Calculated properties

When Al<sub>2</sub>GaInN<sub>6</sub>Sc<sub>2</sub> (C2) is calculated with PBEsol, the directionally averaged hole effective mass (harmonic mean) is 0.546 m₀ and the alloy formation enthalpy from the Imm2 parent compounds ScInAlN<sub>3</sub> and ScGaAlN<sub>3</sub> is 8.212 meV/atom.

We ran SevenNet-0 (machine-learned potential) on a neutral O vacancy (site 2 of 3) in NaO<sub>6</sub>Si<sub>2</sub>Ti pyroxene (C2/c) (pure-element reservoirs, 40-atom supercell) and found that its formation energy E<sub>f</sub> is 5.68 eV.

When a (001) film of NiGe (about 12 Å thick) is calculated with PBE, the density of electronic states g(E) within roughly 0.2 eV on either side of the Fermi level is 0.458 states/eV per atom.

We ran LDA on O<sub>6</sub>SnSr<sub>2</sub>Ti (Fm-3m) and found that its highest zone-center phonon frequency of the computed cell is 849.9 cm^-1.

When a neutral Ga vacancy in GaAlP2 (R3m) (under +4.5% of biaxial strain in the (0001) plane ({111} on the underlying cubic axes), 28-atom cell) is calculated with PBEsol, the total magnetization of the cell is 2.926 μB and the largest local spin magnetic moment μ<sub>spin</sub> is 0.280 μB.

We ran PBE on AsCs<sub>4</sub>P<sub>2</sub>Sb<sub>3</sub> (Cm) and found that its mean nearest-neighbour (NN) separation for phosphorus is 2.287 Å and its mean nearest-neighbour (NN) separation for arsenic is 2.284 Å.

When Hf<sub>2</sub>NiRu (P4/mmm) is calculated with MACE-MPA-0 (machine-learned potential), the bulk modulus is 155 GPa.

When a 2D sheet of ordered InSe<sub>0.5</sub>S<sub>0.5</sub> (P6<sub>3</sub>mc) (1-layer) is calculated with PBE+D3(BJ) (remark: doubtful), the ionisation energy is 6.31 eV.

When a (11-20) slab of InKS<sub>2</sub> (R-3m) (7.8 Å thick layer) is calculated with LDA, the electron affinity is 3.07 eV.

We ran PBEsol on AlAs<sub>3</sub>In<sub>2</sub> (Cm) (remark: doubtful) and found that its lattice parameter b is 12.59 Å.

When ordered Mg<sub>0.8</sub>Cd<sub>0.2</sub>O (Immm) is calculated with SevenNet-0+D3(BJ) (machine-learned potential), the mean atomic volume is 10.2 Å³/atom.

When AlAs<sub>2</sub>Ga<sub>5</sub>PSb<sub>3</sub> (Pm) is calculated with LDA, the alloy formation enthalpy from the Pm parent compounds Ga<sub>6</sub>PAs<sub>2</sub>Sb<sub>3</sub> and Al<sub>6</sub>PAs<sub>2</sub>Sb<sub>3</sub> is 8.274 meV/atom.